First-principles data

Within HSEsol, Ag₂GeSTe₂(100) in Cmc2₁ (13.0 Å film) (remark: doubtful: it includes the strain energy of another functional's geometry) is found to have a surface energy of 0.12 J/m2. Within HSE, Ti₈In(100) in I4/mmm (17.7 Å film) (remark: doubtful: it includes the strain energy of another functional's geometry) is found to have a surface energy of 2.35 J/m2. Within r2SCAN+D3(BJ)-ATM, CaAg₂In(110) in Fm-3m (7.3 Å film) is found to have a surface energy of 0.89 J/m2. Sc₅Cu₄Al(110) in P4/mmm (9.1 Å film) was studied in BEEF-vdW (remark: doubtful: it includes the strain energy of another functional's geometry), where its surface energy equals 1.36 J/m2. Within optB88-vdW, CaIrInGa₂Al(001) in Pmma (21.3 Å film) (remark: doubtful: it includes the strain energy of another functional's geometry) is found to have a surface energy of 1.07 J/m2. Within HSE, PbTe₂(001) in Pnnm (7.1 Å film) (remark: doubtful: it includes the strain energy of another functional's geometry) is found to have a surface energy of 0.27 J/m2. Mg₄Zr₅(100) in I4/mmm (9.4 Å film) was studied in DFT-LDA (remark: doubtful: it includes the strain energy of another functional's geometry), where its surface energy equals 1.65 J/m2. The (010) surface of SrCuCo2F8 in Cmmm (3.6 Å film) was studied in MACE-MPA-0 (machine-learned potential), where its surface energy equals 0.32 J/m2. BaMgAu₂(10-10) in R-3m (8.1 Å film) was studied in HSE (remark: doubtful: it includes the strain energy of another functional's geometry), where its surface energy equals 0.74 J/m2. The (010) surface of Pb4SnSe2Te3 in C2/m (8.9 Å film) was studied in GGA-PBEsol, where its surface energy equals 0.32 J/m2. Within DFT-LDA, CdZnS₂(100) in P-4m2 (13.8 Å film) (remark: doubtful: it includes the strain energy of another functional's geometry) is found to have a surface energy of 0.64 J/m2. V₇Ge(100) in I4/mmm (4.2 Å film) was studied in vdW-DF2 (remark: doubtful: it includes the strain energy of another functional's geometry), where its surface energy equals 1.78 J/m2. Within vdW-DF-cx, ScAgGe(11-20) in P-6m2 (4.3 Å film) (remark: doubtful: it includes the strain energy of another functional's geometry) is found to have a surface energy of 1.38 J/m2. Within HSE, the (110) surface of Pb3Se2Te in P2/m (7.6 Å film) is found to have a surface energy of 0.31 J/m2. Within SevenNet-l3i5 (machine-learned potential), GdRhSi(110) in Pnma (7.3 Å film) is found to have a surface energy of 1.38 J/m2. HfPtGe(001) in Pnma (19.1 Å film) was studied in HSE (remark: doubtful: it includes the strain energy of another functional's geometry), where its surface energy equals 2.34 J/m2. The (001) surface of Ta2WO6 in P42/mnm (8.5 Å film) was studied in HSE (remark: doubtful: it includes the strain energy of another functional's geometry), where its surface energy equals 2.13 J/m2. YAsO(100) in Imm2 (9.8 Å film) was studied in BLYP (remark: doubtful: it includes the strain energy of another functional's geometry), where its surface energy equals 0.70 J/m2. Within BEEF-vdW, Zr₆GeSb₂(10-10) in P-62m (13.0 Å film) (remark: doubtful: it includes the strain energy of another functional's geometry) is found to have a surface energy of 1.56 J/m2. Within HSE, Pd₂Al(100) in Pnma (8.1 Å film) (remark: doubtful: it includes the strain energy of another functional's geometry) is found to have a surface energy of 1.65 J/m2. Within N12-SX, Mg₂CdSe₃(010) in Cc (19.0 Å film) (remark: doubtful: it includes the strain energy of another functional's geometry) is found to have a surface energy of 0.40 J/m2. Within PET-OMat-S (machine-learned potential), Si₂CGe(100) in Fmm2 (7.0 Å film) is found to have a surface energy of 1.00 J/m2. Within GGA-PBEsol, MoPd₃(11-20) in R-3m (6.9 Å film) is found to have a surface energy of 2.24 J/m2. Nb₄GeC₂Sb(11-20) in P-6m2 (8.2 Å film) was studied in HSE (remark: doubtful: it includes the strain energy of another functional's geometry), where its surface energy equals 2.25 J/m2. RuRh₂Pd(11-20) in R-3m (9.4 Å film) was studied in vdW-DF3-opt2 (remark: doubtful: it includes the strain energy of another functional's geometry), where its surface energy equals 2.74 J/m2. Sc₄AsS₃(100) in I4/mmm (13.1 Å film) was studied in r²SCAN, where its surface energy equals 0.64 J/m2. Within HISS, TaPt₂Pd(100) in Pmmn (13.6 Å film) (remark: doubtful: it includes the strain energy of another functional's geometry) is found to have a surface energy of 2.10 J/m2. MoRh₂Cu(100) in I4/mmm (5.8 Å film) was studied in MACE-MPA-0 (machine-learned potential), where its surface energy equals 2.31 J/m2. NiAl₆(11-20) in R-3 (11.0 Å film) was studied in r²SCAN, where its surface energy equals 1.05 J/m2. The (100) surface of PbSbO2I in Cmcm (8.6 Å film) was studied in BEEF-vdW (remark: doubtful: it includes the strain energy of another functional's geometry), where its surface energy equals 0.49 J/m2. Within HSE, Ti₄NiGaN₂(11-20) in P-6m2 (4.4 Å film) (remark: doubtful: it includes the strain energy of another functional's geometry) is found to have a surface energy of 2.24 J/m2. Within optB88-vdW, SrIrCuZn(11-20) in R3m (6.4 Å film) (remark: doubtful: it includes the strain energy of another functional's geometry) is found to have a surface energy of 1.14 J/m2.